Simulation summary

compound & space group & method & result \\
\hline
Mg3ZrAu4 & P4/mmm & r²SCAN & bulk resistivity times mean free path along the axis where the product is largest 16.1 ×10⁻¹⁶ Ω m² \\
ScTe6Tl9 & I4/m & r2SCAN+rVV10 & barycentre of the filled part of the Te 5s band referenced to the valence band edge Ev -10.71 eV; number of 5p electrons per tellurium atom in filled states 4.4; barycentre of the filled part of the Te 5p band referenced to the valence band edge Ev -2.03 eV \\
Rb2Be3Se4 & Ibam & r²SCAN & mean atoms-in-molecules (AIM) basin volume for Rb 26.4 Å^3; mean atoms-in-molecules (AIM) basin volume for Be 2.4 Å^3; mean atoms-in-molecules (AIM) basin volume for Se 36.8 Å^3 \\
Al4Au3La2Ni & P-4m2 & r²SCAN & optical reflectivity R at 450 nm 50 %; optical reflectivity R at 550 nm 49 %; optical reflectivity R at 633 nm 51 %; optical reflectivity R at 650 nm 52 % \\
AlLaPd4Zn2 & R-3m & r²SCAN & plasma energy 4.94 eV; rms band velocity at the Fermi level 6.20 ×10⁵ m/s; ρ0λ product 13.6 ×10⁻¹⁶ Ω m²; minimum unscreened plasma frequency 4.31 eV; largest principal value of ωp 5.23 eV; ρλ along the most favorable axis 12.2 ×10⁻¹⁶ Ω m² \\
O6PtY2Zn & P21/c & r²SCAN & number of 4d electrons per yttrium atom in filled states 1.2; barycentre of the filled part of the Y 4d band referenced to the valence band edge Ev -3.78 eV; number of 3d electrons per zinc atom in filled states 9.9; barycentre of the filled part of the Zn 3d band referenced to the valence band edge Ev -5.16 eV; number of 5d electrons per platinum atom in filled states 7.7; barycentre of the filled part of the Pt 5d band referenced to the valence band edge Ev -3.78 eV \\
Ca2Ga3NiPt4 & P-4m2 & r²SCAN & mean atoms-in-molecules (AIM) basin volume for Ca 13.2 Å^3; mean atoms-in-molecules (AIM) basin volume for Ni 13.8 Å^3; mean atoms-in-molecules (AIM) basin volume for Pt 24.3 Å^3; mean atoms-in-molecules (AIM) basin volume for Ga 14.2 Å^3 \\
BiSc5Te4 & Immm & r2SCAN+rVV10 & Sc–Te nearest-neighbor distance 2.93 Å; Bi–Sc nearest-neighbor distance 2.94 Å \\
Co2Ga & I4/mmm & r²SCAN & calculated VBM–CBM gap 0.00 eV \\
HLiMnO7P2 & P-1 & r2SCAN+U & heat of formation -2.31 eV per atom \\
Au3Ba8Pt2 & C2/m & r²SCAN & Ba–Pt nearest-neighbor distance 3.09 Å; Ba–Au nearest-neighbor distance 3.23 Å \\
In7Pd5Sr & Imm2 & r²SCAN & strontium 4d density of states at the Fermi energy per eV per strontium atom 0.43; palladium 4d density of states at the Fermi energy per eV per palladium atom 0.31; indium 5s density of states at the Fermi energy per eV per indium atom 0.066; indium 5p density of states at the Fermi energy per eV per indium atom 0.42 \\
Ag2HgSe2SnTe2 & Fmm2 & HSE06 & calculated minimum direct energy gap 0.15 eV; calculated Eg^SOC 0.00 eV \\
NaO5PPu & C2/c & r²SCAN & effective DOS Nv (T = 300 K) 8.5e+20 per cm³; VB1–VB2 splitting in the spin channel of the VBM 0.21 eV; depth of the opposite-spin valence-band top below the VBM 1.76 eV \\
La2Mg2Ru & C2/c & r²SCAN & mean net atomic charge of La from Bader analysis 0.82 e; mean net atomic charge of Mg from Bader analysis 0.67 e; mean net atomic charge of Ru from Bader analysis -2.98 e \\
LiSe8Y5 & F-43m & r2SCAN+rVV10 & electron effective mass mn* (density of states) 0.87 m0; effective density of states at the conduction band edge at room temperature 2e+19 per cm³; ΔE to next CB 0.00 eV; mh* 1.7 m0; mh* (DOS) 3.6 m0; effective DOS Nv (T = 300 K) 1.7e+20 per cm³ \\
FeSn3 & I41/acd & r²SCAN & mean net atomic charge of Fe from Bader analysis -0.04 e; mean net atomic charge of Sn from Bader analysis 0.01 e \\
Ag2Al9Y3 & Immm & r²SCAN & real part ε1 of the complex permittivity for 633 nm light 2.0; imaginary part of the dielectric constant at a wavelength of 633 nm 31 \\
Nb6RuZn & I4/mmm & r²SCAN & density of electronic states at εF 0.73 per eV per atom \\
RbLiCaBr4 & P21/m & r2SCAN+rVV10 shifted to the HSE06 gap & n(0) 1.74; clamped-ion dielectric permittivity ε(∞) 3.02; real refractive index (589 nm) 1.77; birefringence in the long-wavelength limit 0.023; Δn(589 nm) 0.023; Abbe value 35 \\
Cu2MgNd2 & P4/mbm & r²SCAN & density of electronic states at εF 0.88 per eV per atom \\
LiO5SiTa & P21/c & r²SCAN & K0 135 GPa \\
cubic FeGe & - & r²SCAN & electric field gradient Vzz at Fe -1.17 ×10²¹ V/m²; iron electric field gradient (EFG) asymmetry parameter 0.58; electric field gradient Vzz at Ge -7.68 ×10²¹ V/m²; germanium electric field gradient (EFG) asymmetry parameter 0.08; unsigned quadrupole coupling constant (QCC) of Ge 36.4 MHz; max. NQR freq. (Ge) 6.06 MHz \\
Cu3S2Te & C2/m & r²SCAN & bulk resistivity times mean free path along the axis where the product is largest 35.1 ×10⁻¹⁶ Ω m² \\